Simulation summary

V<sub>2</sub>LiO<sub>5</sub>F [Cm]
functional: r2SCAN+rVV10
min. optical phonon freq. (Γ point): 88 1/cm
highest Γ-point phonon frequency including LO–TO splitting: 1060 1/cm